Computed values

AM05 gives Hf<sub>5</sub>ZrN<sub>6</sub> (P-6m2) (at 16 gigapascals) a density of states N(E) averaged over approximately E<sub>F</sub> ± 0.4 eV of 0.229 states/eV per atom.
PBE predicts that La<sub>2</sub>YLuO<sub>6</sub> (P3m1) (+1% [0001] uniaxial strain) has a lattice constant a of 3.790 Å, a lattice constant c of 12.18 Å, a density of 6.991 g/cm3, a mean NN distance of 2.318 Å, a shortest bond length from O to its first coordination sphere of 2.190 Å and a first-shell O bond distance (max.) of 3.138 Å.